Calculated properties

monoclinic CaGeO$_{2}$(O$_{2}$) (#13) / DFT-r2SCAN / magnetic moment per atom 0.00 Bohr magnetons per atom
orthorhombic Fe$_{3}$NS$_{2}$ (#36) / DFT-r2SCAN / magnetic moment per atom 0.00 Bohr magnetons per atom
Sr2SbF (Pmmn) / DFT-r2SCAN / magnetic moment per atom 0.00 Bohr magnetons per atom
orthorhombic Nb$_{4}$B (niobium boride) (#59) / DFT-r2SCAN / magnetic moment per atom 0.00 Bohr magnetons per atom
orthorhombic V$_{3}$CoNi$_{2}$Si$_{3}$ (vanadium cobalt nickel silicide) (#62) / DFT-r2SCAN / magnetic moment per atom 0.00 Bohr magnetons per atom
monoclinic Sr$_{3}$SnO$_{4}$ (strontium tin oxide) (#8) / DFT-r2SCAN / magnetic moment per atom 0.00 Bohr magnetons per atom
hexagonal La-Ni compound LaNi (#194) / DFT-r2SCAN / magnetic moment per atom 0.00 Bohr magnetons per atom
trigonal YbSiBr$_{6}$ (#147) / r2SCAN+rVV10 / magnetic moment per atom 0.00 Bohr magnetons per atom
trigonal Nb-V-Mn compound Nb$_{4}$V$_{3}$Mn$_{11}$ (#164) / DFT-PBEsol (remark: the magnetic order is undecided) / magnetic moment per atom 0.10 Bohr magnetons per atom
cubic Ba$_{3}$Co$_{3}$Fe$_{2}$O$_{12}$ (barium cobalt iron oxide) (#230) / r2SCAN+U / magnetic moment per atom 0.25 Bohr magnetons per atom
rhombohedral La-Pd compound La$_{2}$Pd$_{17}$ (#166) / DFT-r2SCAN / magnetic moment per atom 0.00 Bohr magnetons per atom
MgNiZrO4 (P1) / r2SCAN+U (remark: the magnetic order is undecided) / magnetic moment per atom 0.29 Bohr magnetons per atom
rhombohedral Cs$_{3}$TlI$_{4}$ (cesium thallium iodide) (#166) / r2SCAN+rVV10 / magnetic moment per atom 0.00 Bohr magnetons per atom
monoclinic AuCrF$_{3}$ (gold chromium fluoride) (#8) / r2SCAN+U / magnetic moment per atom 0.00 Bohr magnetons per atom
monoclinic MgNi$_{4}$CrO$_{7}$ (magnesium nickel chromium oxide) (#12) / DFT-HSE06 / magnetic moment per atom 0.00 Bohr magnetons per atom
monoclinic NiGaTe$_{2}$ (nickel gallium telluride) (#7) / r2SCAN+rVV10 / magnetic moment per atom 0.00 Bohr magnetons per atom